DFT results

We ran r2SCAN on YSi2 [P6/mmm] and found that its heat of formation is -0.54 eV per atom.

When triclinic Al2 Ca1 Mg3 Te7 [P1] is calculated with r2SCAN, the heat of formation is -0.94 eV per atom.

When Ag3BO3-I is calculated with HSE06, the heat of formation is -0.88 eV per atom.

We ran HSE06 on tetragonal Bi1 H1 Mn1 Sr1 [P4/nmm] and found that its heat of formation is -0.62 eV per atom.

We ran r2SCAN on orthorhombic Ba1 K1 Li1 Mg1 P2 [Pmma] and found that its heat of formation is -0.85 eV per atom.

We ran HSE06 on tetragonal Hf3 O16 Si1 Zr4 [P-42m] and found that its heat of formation is -3.48 eV per atom.

When rhombohedral Hf1 N2 Sc1 [R-3m] is calculated with r2SCAN, the heat of formation is -2.12 eV per atom.

We ran r2SCAN on monoclinic K1 Mn4 O8 [Cm] and found that its heat of formation is -2.09 eV per atom.

We ran r2SCAN on LiFe5O8 [P4332] and found that its heat of formation is -1.77 eV per atom.

When NaLi2Sn [Fm-3m] is calculated with r2SCAN, the heat of formation is -0.34 eV per atom.

When PtSeS [P3m1] is calculated with r²SCAN+rVV10, the heat of formation is -0.44 eV per atom.

When NaNb3O5F6 [C2/c] is calculated with r²SCANh, the heat of formation is -3.15 eV per atom.

We ran rev-vdW-DF2 on trigonal Rb1 Si2 [P-3m1] and found that its heat of formation is 0.02 eV per atom.

We ran r²SCAN+rVV10 on hexagonal Ba3 Mg1 S3 Te2 [P63/mcm] and found that its heat of formation is -1.92 eV per atom.

In experiments on Al2 O3 (phase not stated), the formation enthalpy is -1676 kJ/mol, or -3.474 eV/atom (298.15 K). We ran r2SCAN on orthorhombic Al2 O3 [Pbam] and found that its heat of formation is -3.24 eV per atom.

When trigonal C9 Mo1 Nb8 [P-31m] is calculated with r2SCAN, the heat of formation is -0.55 eV per atom.

We ran r2SCAN on tetragonal Co1 Ge3 Th1 [I4mm] and found that its heat of formation is -0.50 eV per atom.

We ran rev-vdW-DF2 on orthorhombic Ca1 N2 O1 W1 [Pna21] and found that its heat of formation is -1.55 eV per atom.

We ran r2SCAN on Sc6N5 [C2/m] and found that its heat of formation is -2.00 eV per atom.

When triclinic In1 O8 Ta1 Zr2 [P-1] is calculated with r2SCAN, the heat of formation is -3.13 eV per atom.

Measurements on CsH (Fm-3m) find a formation enthalpy of -49.9 kJ/mol (NaCl type, 298 K). We ran r2SCAN on rock-salt CsH [Fm-3m] and found that its heat of formation is -0.26 eV per atom.

When rhombohedral B2 Mg1 O6 Tc1 [R-3] is calculated with r²SCANh, the heat of formation is -2.46 eV per atom.

When monoclinic Fe1 Ru1 Si3 [P21/c] is calculated with r2SCAN, the heat of formation is -0.40 eV per atom.

We ran r²SCAN+D4 on triclinic ordered Ga0.75Al0.25Te0.25Se0.75 [P1] and found that its heat of formation is -0.64 eV per atom.

We ran LDA on trigonal Al2 B1 [P-3m1] and found that its heat of formation is 0.00 eV per atom.

We ran r2SCAN on Nb3Tc4Ga2 [I4/mmm] and found that its heat of formation is -0.28 eV per atom.

When rhombohedral C3 N6 Sc2 [R-3c] is calculated with HSE06, the heat of formation is -0.78 eV per atom.

We ran r2SCAN on Pb3ZnO4 [I-43m] and found that its heat of formation is -0.90 eV per atom.

We ran PBEsol on tetragonal Cd4 Na1 O4 [I4/m] and found that its heat of formation is -0.99 eV per atom.

We ran r2SCAN on tetragonal Ir4 Rh1 [I4/m] and found that its heat of formation is -0.02 eV per atom.

As measured, MgWO4 (P2/c) has a formation enthalpy of -1515.1 kJ/mol (298 K). When wolframite-type MgWO4 [P2/c] is calculated with r2SCAN, the heat of formation is -2.65 eV per atom.

We ran r²SCAN+rVV10 on In4SeS3 [Pm] and found that its heat of formation is -0.69 eV per atom.